Relaxed structures from a DFT study of these cases:
- P on Si's site with added H near the interface of SiO2 on the polar faces of 4H-SiC
- P on Si's site near the interface of SiO2 on the polar faces of 4H-SiC

They can include metastable forms and reference structures, such as a clean host or a free molecule. Learned potentials proposed many of the starting structures, and made any amorphous part.

A periodic cell (C91H9O63PSi119, charge +2), relaxed in r2SCAN:
283
Lattice="11.0972 0 0 -0.4268 11.089 0 -0.8096 0.6209 25.9901" pbc="T T T"
C 4.062 4.634 0.503
C 4.934 1.634 0.648
C 3.172 7.622 0.624
C 7.963 1.038 0.737
C 0.974 5.3 0.727
C 6.16 6.861 0.698
C 8.277 9.025 0.7
C 10.852 0.11 0.761
C 1.888 2.381 0.759
C 10.015 3.049 0.785
C 7.035 3.888 0.778
C 9.186 6.065 0.815
C 0.185 8.287 0.803
C 5.306 9.813 0.783
C 2.32 10.558 0.756
Si 3.628 2.898 1.227
Si 2.756 5.852 1.163
Si 6.598 2.173 1.342
Si 5.74 5.128 1.286
Si 7.855 7.319 1.345
Si 4.88 8.082 1.325
Si 1.898 8.815 1.334
Si 7.036 10.319 1.265
Si 1.461 0.66 1.371
Si 0.606 3.577 1.378
Si 8.74 4.315 1.387
Si -0.223 6.583 1.431
Si 9.984 9.498 1.37
Si 4.036 11.041 1.354
Si 9.636 1.363 1.491
C 2.753 5.841 3.131
C 6.599 2.151 3.238
C 3.623 2.898 3.165
C 5.733 5.109 3.197
C 7.879 7.315 3.237
C 4.883 8.068 3.219
C 1.909 8.801 3.231
C 7.038 10.309 3.196
C 4.039 11.034 3.24
C 1.471 0.667 3.259
C 9.604 1.388 3.333
C 0.62 3.608 3.266
C 8.739 4.354 3.268
C -0.219 6.568 3.292
C 10.002 9.519 3.26
Si 3.188 1.177 3.843
Si 5.314 3.385 3.836
Si 2.341 4.123 3.816
Si 4.453 6.336 3.818
Si 1.498 7.069 3.846
Si 6.597 8.567 3.83
Si 6.175 0.43 3.854
Si 0.213 1.895 3.914
Si 8.302 2.632 3.889
Si 10.447 4.841 3.891
Si 7.442 5.591 3.852
Si 9.585 7.801 3.881
Si 3.61 9.304 3.853
Si 0.623 10.024 3.867
Si 8.731 10.752 3.893
C 5.318 3.379 5.749
C 2.341 4.121 5.744
C 4.461 6.336 5.737
C 6.6 8.56 5.744
C 6.176 0.422 5.76
C 3.189 1.171 5.754
C 0.204 1.896 5.801
C 8.302 2.634 5.785
C 10.444 4.847 5.785
C 7.448 5.592 5.759
C 1.492 7.069 5.756
C 9.589 7.804 5.775
C 3.613 9.302 5.757
C 0.628 10.027 5.769
C 8.732 10.76 5.787
Si 1.489 0.665 6.385
Si 9.586 1.402 6.391
Si 6.591 2.145 6.382
Si 3.617 2.889 6.372
Si 0.636 3.624 6.388
Si 8.731 4.36 6.382
Si 5.739 5.102 6.364
Si 2.765 5.841 6.372
Si -0.22 6.575 6.377
Si 7.876 7.32 6.365
Si 4.889 8.064 6.354
Si 1.912 8.796 6.375
Si 10.02 9.531 6.382
Si 7.021 10.279 6.38
Si 4.041 11.027 6.373
C 1.489 0.667 8.283
C 9.586 1.406 8.29
C 6.592 2.142 8.292
C 3.62 2.882 8.281
C 0.635 3.623 8.292
C 8.735 4.359 8.285
C 5.741 5.1 8.274
C 2.762 5.841 8.281
C -0.223 6.575 8.279
C 7.878 7.322 8.266
C 4.89 8.065 8.259
C 1.912 8.794 8.28
C 10.024 9.535 8.276
C 7.02 10.282 8.281
C 4.041 11.024 8.283
Si 7.879 0.917 8.906
Si 4.889 1.654 8.929
Si 1.92 2.393 8.906
Si 10.023 3.128 8.902
Si 7.025 3.866 8.892
Si 4.032 4.604 8.902
Si 1.059 5.348 8.907
Si 9.16 6.088 8.879
Si 6.163 6.833 8.87
Si 3.194 7.566 8.899
Si 0.205 8.298 8.893
Si 8.309 9.054 8.872
Si 5.312 9.787 8.893
Si 2.34 10.521 8.899
Si -0.648 11.264 8.887
C 7.884 0.918 10.831
C 1.928 2.394 10.813
C 10.026 3.123 10.828
C 7.028 3.862 10.806
C 4.027 4.605 10.811
C 1.058 5.344 10.826
C 9.15 6.086 10.796
C 6.16 6.837 10.77
C 3.2 7.57 10.824
C 0.203 8.288 10.8
C 8.311 9.063 10.768
C 5.312 9.79 10.811
C 2.339 10.52 10.797
C -0.644 11.264 10.783
C 4.891 1.652 10.878
Si 7.863 7.345 11.33
Si 1.491 0.668 11.395
Si 9.608 1.385 11.42
Si 0.652 3.608 11.427
Si 8.736 4.355 11.376
Si 5.736 5.106 11.368
Si 2.767 5.849 11.444
Si -0.237 6.562 11.408
Si 4.905 8.072 11.421
Si 1.91 8.803 11.414
Si 10.03 9.539 11.376
Si 7.02 10.276 11.388
Si 6.61 2.147 11.458
Si 3.611 2.9 11.493
Si 4.024 10.999 11.47
C 5.722 5.115 13.222
C 7.827 7.414 13.218
C 1.494 0.669 13.255
C 0.65 3.587 13.336
C 8.649 4.444 13.309
C -0.275 6.538 13.34
C 1.9 8.803 13.294
C 10.038 9.532 13.259
C 7.005 10.249 13.312
C 9.623 1.368 13.359
C 6.626 2.142 13.418
C 2.768 5.885 13.357
C 4.966 8.092 13.415
C 4.017 10.982 13.401
C 3.613 2.922 13.477
Si 7.358 5.702 13.832
Si 9.582 7.822 13.845
Si 8.376 2.619 13.891
Si 10.452 4.778 13.858
Si 4.505 6.319 13.932
Si 1.44 7.106 13.926
P 6.642 8.587 13.888
Si 0.64 10.047 13.89
Si 8.757 10.725 13.907
Si 6.134 0.407 13.994
Si 3.168 1.15 13.973
Si 0.255 1.853 13.982
Si 5.364 3.432 13.977
Si 2.29 4.197 14.045
Si 3.555 9.244 14.063
C 9.191 3.93 14.915
H 7.361 5.815 15.301
H 1.268 7.184 15.37
O 4.74 6.177 15.547
O 9.435 7.903 15.469
O 6.905 8.59 15.462
O 0.658 10.213 15.532
O 8.698 10.494 15.538
O 2.957 1.016 15.597
O 0.437 1.661 15.633
O 5.607 3.684 15.585
O 1.937 4.502 15.636
O 5.631 11.458 15.598
H 8.633 4.458 15.681
O 3.331 8.929 15.66
Si 8.428 9.001 16.121
Si 1.528 0.543 16.237
Si 5.181 4.945 16.53
H 10.429 1.839 17.14
Si 2.376 5.12 17.099
O 2.431 6.738 17.098
Si 3.071 8.235 17.139
Si 6.216 0.704 17.171
O 7.449 1.738 17.286
O 3.856 4.523 17.344
O 4.874 1.418 17.735
O 6.236 5.344 17.669
O 8.622 8.927 17.677
O 4.538 8.152 17.791
O 1.213 11.507 17.828
O 10.003 1.52 17.944
O 6.076 10.355 17.872
O 2.087 9.117 18.064
O 1.487 4.556 18.317
Si 8.589 2.15 18.371
O 8.694 3.78 18.427
O 8.921 6.471 18.663
Si 5.549 9.039 18.68
Si 8.345 7.957 18.957
Si 1.464 10.329 18.956
Si 4.552 2.198 19.134
O 6.737 8.031 19.103
O 2.996 2.601 19.258
O 5.505 3.462 19.343
Si 5.876 5.028 19.271
Si 8.7 5.053 19.443
O 0.04 10.009 19.626
Si 1.878 3.688 19.657
O 8.134 1.473 19.764
H 4.81 5.889 19.772
O 4.797 9.544 19.991
O 7.237 5.201 20.124
O 0.534 2.964 20.192
O 9.044 8.58 20.247
O 2.479 10.686 20.18
O 4.965 1.155 20.283
O 9.815 4.835 20.577
Si 4.031 10.771 20.694
Si 10.076 9.689 20.809
O 2.426 4.653 20.864
Si 8.649 1.168 21.27
Si -0.515 3.585 21.281
O 9.225 10.981 21.276
O 9.514 2.47 21.716
O 1.048 6.704 21.743
O -0.243 9.026 22.061
O 7.333 0.93 22.198
Si 1.646 5.253 22.167
O 4.504 10.676 22.234
O 0.4 4.223 22.475
Si 0.193 7.641 22.753
Si 5.617 11.525 23.076
O 9.967 6.795 23.2
O 2.528 5.511 23.499
O 5.223 1.575 23.84
O 1.143 7.924 24.039
O 8.834 4.463 24.102
O 4.105 3.702 24.222
O 9.768 2.034 24.314
O 5.081 5.988 24.31
O 3.939 8.182 24.267
O 6.683 8.242 24.279
O 2.394 10.119 24.334
O 8.71 10.376 24.33
O 6.161 10.649 24.305
O 0.001 11.234 24.331
O 2.62 1.586 24.368
Si 9.593 5.879 24.472
Si 3.677 5.179 24.6
Si 4.073 2.207 24.751
Si 5.324 7.511 24.816
Si 2.444 8.562 24.759
Si 7.319 9.668 24.832
Si 1.501 11.319 24.9
Si 9.634 11.626 24.883
Si 8.8 3.122 25.043
O 7.45 2.136 25.329
O -0.089 5.665 25.287
O 8.556 6.768 25.358
H 0.996 3.015 25.654
H 6.259 4.497 25.673
H -0.646 8.858 25.698
H 4.466 10.444 25.68

A periodic cell (C91H9O63PSi119, charge +3, net moment 1 μB), relaxed in r2SCAN:
283
Lattice="11.0972 0 0 -0.4268 11.089 0 -0.8096 0.6209 25.9901" pbc="T T T"
C 4.053 4.63 0.498
C 4.93 1.63 0.643
C 3.174 7.621 0.614
C 7.964 1.034 0.722
C 0.957 5.28 0.699
C 6.168 6.852 0.692
C 8.283 9.022 0.691
C 2.321 10.558 0.748
C 10.854 0.105 0.752
C 1.885 2.379 0.752
C 10.01 3.037 0.773
C 7.027 3.879 0.768
C 9.199 6.041 0.779
C 0.192 8.285 0.793
C 5.307 9.81 0.774
Si 3.624 2.896 1.229
Si 2.76 5.863 1.171
Si 6.588 2.167 1.343
Si 5.734 5.126 1.289
Si 4.88 8.084 1.326
Si 1.905 8.823 1.335
Si 7.03 10.319 1.264
Si 1.459 0.657 1.37
Si 0.593 3.562 1.384
Si 8.732 4.297 1.385
Si -0.22 6.608 1.446
Si 7.849 7.336 1.352
Si 9.982 9.503 1.372
Si 4.033 11.041 1.353
Si 9.632 1.355 1.49
C 2.748 5.837 3.125
C 6.599 2.144 3.232
C 3.621 2.894 3.161
C 5.731 5.104 3.192
C 7.885 7.308 3.23
C 4.883 8.063 3.213
C 1.909 8.799 3.225
C 7.04 10.304 3.189
C 4.04 11.029 3.235
C 1.47 0.665 3.253
C 9.604 1.383 3.328
C 0.617 3.605 3.26
C 8.737 4.35 3.259
C -0.221 6.564 3.285
C 10.004 9.515 3.255
Si 3.188 1.173 3.847
Si 5.311 3.38 3.839
Si 2.34 4.118 3.82
Si 4.453 6.333 3.823
Si 6.595 8.566 3.834
Si 6.173 0.426 3.858
Si 0.211 1.889 3.918
Si 8.3 2.626 3.892
Si 10.443 4.835 3.894
Si 7.439 5.585 3.856
Si 1.502 7.072 3.853
Si 9.583 7.805 3.891
Si 3.611 9.303 3.858
Si 0.625 10.024 3.872
Si 8.73 10.749 3.897
C 5.318 3.374 5.745
C 2.34 4.117 5.739
C 4.459 6.331 5.733
C 6.6 8.556 5.739
C 6.176 0.418 5.757
C 3.189 1.167 5.75
C 0.204 1.893 5.797
C 8.302 2.63 5.781
C 10.442 4.843 5.78
C 7.447 5.588 5.755
C 1.49 7.066 5.753
C 9.589 7.801 5.774
C 3.612 9.297 5.754
C 0.628 10.024 5.766
C 8.732 10.756 5.783
Si 1.489 0.662 6.39
Si 9.586 1.399 6.396
Si 6.591 2.14 6.387
Si 3.616 2.884 6.376
Si 0.636 3.62 6.392
Si 8.73 4.356 6.388
Si 5.738 5.097 6.369
Si 2.764 5.836 6.377
Si -0.221 6.57 6.383
Si 7.875 7.315 6.37
Si 4.888 8.059 6.359
Si 1.911 8.793 6.381
Si 10.02 9.528 6.388
Si 7.021 10.275 6.384
Si 4.041 11.023 6.378
C 1.489 0.663 8.281
C 9.586 1.402 8.287
C 6.592 2.138 8.29
C 3.619 2.879 8.278
C 0.634 3.62 8.29
C 8.734 4.355 8.282
C 5.741 5.096 8.271
C 2.761 5.837 8.278
C -0.224 6.571 8.277
C 7.877 7.318 8.264
C 4.89 8.06 8.257
C 1.911 8.79 8.277
C 10.023 9.531 8.274
C 7.02 10.278 8.278
C 4.041 11.021 8.281
Si 7.878 0.913 8.91
Si 4.888 1.65 8.933
Si 1.92 2.389 8.909
Si 10.022 3.124 8.906
Si 7.024 3.862 8.896
Si 4.031 4.599 8.905
Si 1.058 5.343 8.911
Si 9.16 6.084 8.884
Si 6.163 6.829 8.873
Si 3.193 7.562 8.903
Si 0.204 8.294 8.897
Si 8.309 9.05 8.876
Si 5.311 9.783 8.897
Si 2.339 10.517 8.902
Si -0.649 11.26 8.891
C 7.884 0.914 10.83
C 1.927 2.391 10.811
C 10.025 3.12 10.826
C 7.028 3.858 10.804
C 4.027 4.601 10.809
C 1.057 5.34 10.824
C 9.15 6.082 10.795
C 6.159 6.833 10.769
C 3.199 7.566 10.822
C 0.203 8.284 10.799
C 8.31 9.059 10.767
C 5.311 9.785 10.809
C 2.338 10.516 10.796
C -0.645 11.26 10.781
C 4.89 1.649 10.876
Si 7.863 7.341 11.334
Si 1.49 0.664 11.397
Si 9.608 1.381 11.423
Si 0.651 3.605 11.429
Si 8.735 4.351 11.382
Si 5.736 5.102 11.371
Si 2.766 5.846 11.447
Si -0.238 6.559 11.412
Si 4.904 8.068 11.425
Si 1.909 8.799 11.416
Si 10.03 9.535 11.379
Si 7.019 10.272 11.391
Si 6.609 2.143 11.461
Si 3.61 2.897 11.496
Si 4.023 10.995 11.472
C 5.722 5.111 13.223
C 7.827 7.41 13.219
C 1.494 0.665 13.254
C 0.649 3.584 13.335
C 8.648 4.441 13.308
C -0.276 6.535 13.34
C 1.9 8.799 13.294
C 10.038 9.528 13.259
C 7.004 10.245 13.311
C 9.622 1.364 13.357
C 6.625 2.139 13.417
C 2.767 5.881 13.357
C 4.965 8.088 13.415
C 4.016 10.978 13.4
C 3.612 2.919 13.475
Si 7.357 5.698 13.835
Si 9.582 7.819 13.848
Si 8.375 2.614 13.892
Si 10.453 4.774 13.86
Si 4.504 6.315 13.934
Si 1.44 7.102 13.928
P 6.642 8.584 13.889
Si 0.639 10.044 13.891
Si 8.756 10.722 13.908
Si 6.133 0.403 13.995
Si 3.167 1.147 13.973
Si 0.254 1.849 13.982
Si 5.363 3.429 13.978
Si 2.289 4.194 14.046
Si 3.554 9.24 14.064
C 9.19 3.926 14.914
H 7.36 5.811 15.303
H 1.267 7.182 15.371
O 4.737 6.172 15.548
O 9.434 7.901 15.471
O 6.904 8.588 15.463
O 0.659 10.211 15.532
O 8.697 10.493 15.537
O 2.957 1.014 15.596
O 0.437 1.659 15.632
O 5.605 3.679 15.585
O 1.934 4.499 15.636
O 5.627 11.455 15.597
H 8.632 4.455 15.68
O 3.329 8.923 15.659
Si 8.428 9 16.123
Si 1.528 0.541 16.236
Si 5.178 4.939 16.532
Si 2.374 5.115 17.1
O 2.427 6.733 17.099
Si 3.068 8.229 17.138
Si 6.215 0.701 17.171
H 10.437 1.841 17.15
O 7.451 1.734 17.28
O 3.853 4.517 17.345
O 4.877 1.418 17.737
O 6.232 5.339 17.672
O 8.621 8.929 17.679
O 4.535 8.147 17.791
O 1.212 11.508 17.827
O 6.073 10.352 17.873
O 10.005 1.522 17.952
O 2.083 9.114 18.062
O 1.484 4.55 18.319
Si 8.588 2.151 18.365
O 8.69 3.78 18.424
O 8.921 6.472 18.661
Si 5.546 9.035 18.677
Si 1.461 10.328 18.949
Si 8.342 7.957 18.955
Si 4.553 2.196 19.135
O 6.735 8.028 19.104
O 2.995 2.593 19.261
Si 5.873 5.028 19.273
O 5.5 3.462 19.353
Si 8.695 5.054 19.437
O 0.035 10.012 19.62
Si 1.877 3.679 19.654
O 8.129 1.475 19.761
H 4.808 5.89 19.776
O 4.796 9.539 19.992
O 7.235 5.202 20.125
O 0.533 2.958 20.198
O 9.039 8.579 20.249
O 2.473 10.681 20.178
O 4.964 1.151 20.286
O 9.811 4.835 20.574
Si 4.026 10.766 20.684
Si 10.07 9.695 20.798
O 2.422 4.643 20.867
Si 8.645 1.17 21.262
Si -0.523 3.584 21.273
O 9.222 10.983 21.28
O 9.506 2.472 21.721
O 1.053 6.706 21.737
O -0.245 9.035 22.056
O 7.333 0.928 22.201
Si 1.638 5.248 22.158
O 4.492 10.671 22.231
O 0.384 4.231 22.478
Si 0.196 7.651 22.733
Si 5.612 11.515 23.06
O 9.965 6.8 23.184
O 2.512 5.504 23.504
O 5.226 1.559 23.85
O 1.139 7.927 24.032
O 8.824 4.458 24.097
O 4.112 3.699 24.221
O 9.765 2.026 24.308
O 5.079 5.982 24.307
O 3.945 8.182 24.263
O 6.702 8.22 24.285
O 2.402 10.12 24.332
O 8.713 10.365 24.326
O 6.155 10.629 24.291
O 0.002 11.226 24.325
O 2.614 1.591 24.365
Si 9.586 5.87 24.43
Si 3.672 5.174 24.585
Si 4.072 2.202 24.741
Si 2.446 8.561 24.742
Si 5.326 7.505 24.803
Si 7.319 9.663 24.817
Si 1.503 11.319 24.888
Si 9.636 11.617 24.869
Si 8.795 3.109 25.03
O 7.444 2.126 25.324
O -0.109 5.714 25.291
O 8.574 6.764 25.363
H 0.993 3.015 25.646
H 6.25 4.485 25.663
H -0.64 8.853 25.687
H 4.468 10.441 25.671

A periodic cell (C91H9O63PSi119, charge +4), relaxed in r2SCAN:
283
Lattice="11.0972 0 0 -0.4268 11.089 0 -0.8096 0.6209 25.9901" pbc="T T T"
C 4.051 4.63 0.492
C 4.929 1.63 0.637
C 3.173 7.622 0.607
C 10.853 0.106 0.745
C 7.967 1.037 0.705
C 1.884 2.381 0.745
C 0.954 5.277 0.684
C 6.168 6.853 0.685
C 8.282 9.024 0.685
C 2.319 10.561 0.741
C 10.007 3.038 0.765
C 7.025 3.879 0.763
C 9.204 6.041 0.766
C 0.193 8.287 0.785
C 5.304 9.811 0.766
Si 3.621 2.901 1.226
Si 2.758 5.869 1.167
Si 6.578 2.171 1.341
Si 5.728 5.13 1.286
Si 7.841 7.344 1.35
Si 4.875 8.087 1.321
Si 1.904 8.828 1.331
Si 7.024 10.322 1.259
Si 4.028 11.044 1.349
Si 1.455 0.659 1.366
Si 0.587 3.564 1.381
Si 8.727 4.3 1.382
Si -0.224 6.616 1.445
Si 9.977 9.507 1.369
Si 9.631 1.359 1.489
C 2.747 5.836 3.12
C 1.47 0.665 3.248
C 6.601 2.141 3.226
C 3.621 2.893 3.156
C 5.73 5.102 3.188
C 7.886 7.307 3.224
C 4.883 8.062 3.207
C 1.909 8.799 3.221
C 7.041 10.305 3.183
C 4.04 11.028 3.231
C 9.604 1.384 3.324
C 0.617 3.604 3.255
C 8.737 4.35 3.254
C -0.219 6.563 3.28
C 10.005 9.515 3.25
Si 3.185 1.175 3.848
Si 5.308 3.382 3.841
Si 2.338 4.12 3.822
Si 4.45 6.335 3.825
Si 6.591 8.569 3.836
Si 6.169 0.427 3.862
Si 0.211 1.891 3.92
Si 8.299 2.628 3.895
Si 10.441 4.837 3.897
Si 7.436 5.586 3.859
Si 1.501 7.075 3.856
Si 9.58 7.808 3.894
Si 3.608 9.306 3.861
Si 0.624 10.027 3.874
Si 8.728 10.752 3.899
C 3.189 1.165 5.748
C 5.319 3.373 5.741
C 2.34 4.116 5.736
C 4.459 6.33 5.729
C 6.6 8.555 5.735
C 6.177 0.417 5.755
C 0.205 1.892 5.795
C 8.302 2.629 5.779
C 10.442 4.843 5.778
C 7.447 5.587 5.753
C 1.49 7.066 5.75
C 9.589 7.8 5.771
C 3.613 9.296 5.752
C 0.629 10.023 5.764
C 8.733 10.755 5.78
Si 1.491 0.66 6.395
Si 9.589 1.397 6.402
Si 6.594 2.138 6.394
Si 3.617 2.881 6.381
Si 0.637 3.618 6.398
Si 8.732 4.354 6.394
Si 5.74 5.094 6.375
Si 2.765 5.833 6.382
Si -0.219 6.568 6.39
Si 7.877 7.313 6.377
Si 4.89 8.057 6.365
Si 1.913 8.79 6.388
Si 10.023 9.526 6.394
Si 7.024 10.273 6.39
Si 4.043 11.02 6.385
C 1.49 0.663 8.28
C 9.586 1.401 8.287
C 6.592 2.138 8.29
C 3.62 2.878 8.276
C 0.635 3.619 8.289
C 8.735 4.354 8.282
C 5.741 5.095 8.27
C 2.762 5.837 8.277
C -0.223 6.57 8.277
C 7.878 7.317 8.263
C 4.891 8.06 8.256
C 1.912 8.79 8.277
C 10.024 9.53 8.273
C 7.021 10.277 8.277
C 4.042 11.02 8.28
Si 7.88 0.911 8.917
Si 4.89 1.649 8.941
Si 1.921 2.388 8.915
Si 10.023 3.123 8.913
Si 7.026 3.86 8.903
Si 4.032 4.598 8.911
Si 1.06 5.342 8.918
Si 9.161 6.082 8.892
Si 6.164 6.827 8.88
Si 3.195 7.56 8.91
Si 0.206 8.292 8.904
Si 8.31 9.049 8.882
Si 5.313 9.781 8.904
Si 2.34 10.516 8.909
Si -0.647 11.258 8.897
C 7.885 0.913 10.83
C 1.929 2.39 10.812
C 10.026 3.119 10.827
C 7.029 3.857 10.805
C 4.028 4.601 10.81
C 1.058 5.34 10.825
C 9.151 6.081 10.796
C 6.161 6.833 10.77
C 3.201 7.565 10.823
C 0.204 8.283 10.8
C 8.312 9.058 10.768
C 5.313 9.784 10.81
C 2.34 10.515 10.796
C -0.644 11.259 10.782
C 4.891 1.648 10.877
Si 7.864 7.34 11.341
Si 1.491 0.664 11.402
Si 9.609 1.381 11.429
Si 0.652 3.604 11.435
Si 8.736 4.351 11.392
Si 5.737 5.101 11.377
Si -0.237 6.558 11.419
Si 4.906 8.067 11.432
Si 1.91 8.798 11.422
Si 10.031 9.534 11.385
Si 7.02 10.271 11.398
Si 6.61 2.142 11.468
Si 3.611 2.896 11.503
Si 2.767 5.845 11.453
Si 4.024 10.994 11.478
C 5.723 5.111 13.225
C 7.828 7.409 13.221
C 1.495 0.665 13.255
C 0.651 3.583 13.336
C 8.649 4.44 13.31
C -0.275 6.534 13.342
C 1.901 8.799 13.295
C 10.039 9.527 13.261
C 7.005 10.245 13.313
C 9.623 1.364 13.358
C 6.626 2.137 13.419
C 2.768 5.881 13.359
C 4.967 8.087 13.416
C 4.017 10.977 13.401
C 3.614 2.918 13.476
Si 7.358 5.698 13.841
Si 8.376 2.612 13.898
Si 10.456 4.773 13.865
Si 4.505 6.314 13.94
Si 1.441 7.102 13.933
Si 9.583 7.818 13.854
P 6.644 8.584 13.894
Si 0.64 10.043 13.896
Si 8.758 10.721 13.912
Si 6.133 0.402 14
Si 3.169 1.146 13.977
Si 0.256 1.849 13.986
Si 5.365 3.428 13.983
Si 2.29 4.193 14.051
Si 3.555 9.239 14.069
C 9.191 3.925 14.915
H 7.362 5.811 15.308
H 1.267 7.181 15.376
O 9.434 7.902 15.474
O 6.905 8.588 15.464
O 0.659 10.212 15.533
O 8.698 10.493 15.539
O 2.959 1.013 15.597
O 0.439 1.66 15.633
O 5.607 3.679 15.587
O 1.932 4.499 15.637
O 4.739 6.17 15.551
O 5.624 11.451 15.599
H 8.635 4.453 15.683
O 3.328 8.919 15.66
Si 8.429 9.002 16.129
Si 1.529 0.542 16.239
Si 5.177 4.937 16.538
Si 2.372 5.113 17.104
O 2.426 6.731 17.1
Si 3.067 8.227 17.142
Si 6.217 0.7 17.174
H 10.448 1.85 17.165
O 7.455 1.73 17.274
O 3.851 4.512 17.345
O 4.881 1.419 17.741
O 6.231 5.338 17.675
O 8.622 8.933 17.684
O 4.535 8.145 17.792
O 1.214 11.511 17.829
O 6.073 10.351 17.876
O 10.007 1.521 17.957
O 2.082 9.114 18.061
O 1.482 4.545 18.321
Si 8.588 2.152 18.361
O 8.692 3.781 18.416
O 8.924 6.474 18.659
Si 5.547 9.032 18.678
Si 1.46 10.327 18.948
Si 8.342 7.956 18.957
Si 4.556 2.196 19.139
O 6.735 8.026 19.105
O 2.997 2.588 19.266
Si 5.874 5.029 19.278
O 5.5 3.463 19.362
Si 8.697 5.055 19.43
O 0.032 10.014 19.617
Si 1.877 3.673 19.654
O 8.124 1.482 19.759
H 4.811 5.892 19.782
O 4.796 9.535 19.994
O 7.24 5.201 20.125
O 0.535 2.952 20.205
O 2.47 10.678 20.18
O 4.966 1.148 20.29
O 9.038 8.578 20.254
O 9.813 4.835 20.568
Si 4.023 10.763 20.679
Si 10.067 9.7 20.791
O 2.421 4.64 20.869
Si 8.643 1.174 21.255
Si -0.525 3.584 21.268
O 9.218 10.987 21.28
O 9.502 2.475 21.726
O 1.055 6.711 21.734
Si 1.632 5.249 22.15
O -0.246 9.046 22.056
O 7.334 0.93 22.204
O 4.486 10.668 22.232
O 0.375 4.239 22.48
Si 0.196 7.659 22.719
Si 5.61 11.513 23.048
O 9.962 6.809 23.175
O 2.504 5.505 23.504
O 5.23 1.553 23.855
O 1.133 7.932 24.029
O 8.817 4.462 24.094
O 4.119 3.7 24.221
O 9.758 2.023 24.306
O 5.079 5.981 24.306
O 3.946 8.183 24.258
O 6.709 8.214 24.286
O 2.408 10.124 24.33
O 8.716 10.359 24.324
O 6.152 10.626 24.287
O 0.003 11.225 24.32
O 2.609 1.598 24.362
Si 9.584 5.874 24.41
Si 3.669 5.175 24.571
Si 4.072 2.202 24.728
Si 2.444 8.562 24.727
Si 5.326 7.505 24.791
Si 7.317 9.663 24.804
Si 1.503 11.321 24.875
Si 9.636 11.613 24.856
Si 8.793 3.111 25.019
O 7.439 2.125 25.323
O -0.115 5.726 25.288
O 8.579 6.765 25.36
H 0.992 3.018 25.639
H 6.246 4.483 25.657
H -0.638 8.853 25.68
H 4.467 10.441 25.662
